Calculated properties

| crystal | system | functional | remark | result |
|---|---|---|---|---|
| pristine Pt(111) | one impact of a neutral 4 eV Xe atom, incident at 45° from the normal, on a line that passes 1.09 Å from Pt at the top and 1.00 Å from Pt at the top, slab at 0 K, depths below the host's highest atom, negative above it | r2SCAN molecular dynamics | one trajectory, not a mean | kinetic energy of the projectile at t = 1.3 fs 4.05 eV; kinetic energy of the projectile at t = 27.2 fs 4.09 eV; kinetic energy of the projectile at t = 53.7 fs 4.11 eV; kinetic energy of the projectile at t = 80.2 fs 4.02 eV; kinetic energy of the projectile at t = 107.4 fs 3.64 eV; kinetic energy of the projectile at t = 136.6 fs 2.49 eV |
| clean (100) surface of silicon with buckled dimers in a p(2×2) arrangement | one impact of a neutral 25 eV Ar atom, incident along the normal, aimed at a point 0.1 Å from the highest Si atom, on a line that passes 0.10 Å from Si at the top and 1.82 Å from Si 1.4 Å below the top, slab at 0 K, depths below the host's highest atom, negative above it | r2SCAN molecular dynamics | one trajectory, not a mean | kinetic energy of the projectile at t = 57.2 fs 0.42 eV; kinetic energy of the projectile at t = 98.5 fs 0.33 eV; kinetic energy of the projectile at t = 182.1 fs 0.37 eV; kinetic energy of the projectile at t = 260.1 fs 0.66 eV; kinetic energy of the projectile at t = 323.1 fs 0.91 eV; kinetic energy of the projectile at t = 383.1 fs 0.92 eV |
| pristine W(100) | one impact of a neutral 8 eV He atom, incident along the normal, on a line that passes 1.16 Å from W at the top and 1.63 Å from W at the top, slab at 0 K, depths below the host's highest atom, negative above it | r2SCAN molecular dynamics | one trajectory, not a mean | kinetic energy of the projectile at t = 23.8 fs 3.18 eV; kinetic energy of the projectile at t = 28.3 fs 5.71 eV; kinetic energy of the projectile at t = 32.1 fs 6.54 eV; kinetic energy of the projectile at t = 35.7 fs 6.91 eV; kinetic energy of the projectile at t = 39.2 fs 7.05 eV; kinetic energy of the projectile at t = 42.7 fs 7.09 eV |
| initially bare Cu(111), after adding 9.1 Cl per nm² | one impact of a neutral 25 eV Ar atom, incident along the normal, on a line that passes 0.30 Å from Cu 0.5 Å below the top and 1.30 Å from Cu 2.5 Å below the top, slab at 0 K, depths below the host's highest atom, negative above it | r2SCAN molecular dynamics | one trajectory, not a mean | kinetic energy of the projectile at t = 1.2 fs 25.06 eV; kinetic energy of the projectile at t = 7.1 fs 25.02 eV; kinetic energy of the projectile at t = 13 fs 24.85 eV; kinetic energy of the projectile at t = 19 fs 24.34 eV; kinetic energy of the projectile at t = 25.1 fs 19.99 eV; kinetic energy of the projectile at t = 30.8 fs 2.46 eV |
| pristine monoclinic HfO2(-111) | one impact of a neutral 25 eV H atom, incident along the normal, aimed at a point 0.1 Å from the highest Hf atom, on a line that passes 1.69 Å from O at the top and 0.10 Å from Hf 0.9 Å below the top, slab at 0 K, depths below the host's highest atom, negative above it | r2SCAN molecular dynamics | one trajectory, not a mean | kinetic energy of the projectile at t = 0.1 fs 25.03 eV; kinetic energy of the projectile at t = 1 fs 25.08 eV; kinetic energy of the projectile at t = 1.9 fs 25.17 eV; kinetic energy of the projectile at t = 2.9 fs 24.87 eV; kinetic energy of the projectile at t = 3.8 fs 18.93 eV; kinetic energy of the projectile at t = 4.7 fs 0.68 eV |